Computed values

YC₂ (yttrium dicarbide) [P6/mmm], lattice fixed to that of YB₂
functional: DFT-PBEsol
resistivity times mean free path, ρλ (along c): 12.32 10⁻¹⁶ Ω m²

YPt5 [P6/mmm], on the lattice of YCu5
functional: DFT-PBEsol
resistivity times mean free path, ρλ (along c): 5.358 10⁻¹⁶ Ω m²

hcp Zn [P63/mmc], -1.2% biaxial strain in the (0001) plane
functional: DFT-PBEsol
resistivity times mean free path, ρλ (along c): 7.149 10⁻¹⁶ Ω m²
mean in-plane stress, positive in tension: -3.179 GPa

AuIn2Sn [P-6m2], on the lattice of AuAg2Sn
functional: DFT-r2SCAN
resistivity times mean free path, ρλ (along c): 7.524 10⁻¹⁶ Ω m²

ThCr2Si2-type BaPd2As2 [I4/mmm]
functional: DFT-r2SCAN
resistivity times mean free path, ρλ (along c): 10.96 10⁻¹⁶ Ω m²

α-titanium [P6₃/mmc], at a pressure of 12 GPa
functional: DFT-r2SCAN
resistivity times mean free path, ρλ (along c): 9.503 10⁻¹⁶ Ω m²

Zr₂Ga [I4/mcm]
functional: DFT-r2SCAN
resistivity times mean free path, ρλ (along c): 9.009 10⁻¹⁶ Ω m²

TiNb2CN2 [P-6m2]
functional: DFT-PBEsol
resistivity times mean free path, ρλ (along c): 12.33 10⁻¹⁶ Ω m²
Poisson's ratio (Hill average): 0.263
longitudinal speed of sound in a polycrystal: 8.504 km/s
transverse speed of sound in a polycrystal: 4.825 km/s
elastic Debye temperature: 729.3 K

CuIr [P4/mmm]
functional: vdW-DF-cx
resistivity times mean free path, ρλ (along c): 5.437 10⁻¹⁶ Ω m²

NbWCN [P3m1]
functional: DFT-r2SCAN
resistivity times mean free path, ρλ (along c): 74.42 10⁻¹⁶ Ω m²

D022 niobium trialuminide
functional: DFT-PBEsol
resistivity times mean free path, ρλ (along c): 65.02 10⁻¹⁶ Ω m²

LaAl₂Ge₂ [P3̄m1]
functional: DFT-PBEsol
resistivity times mean free path, ρλ (along c): 58.30 10⁻¹⁶ Ω m²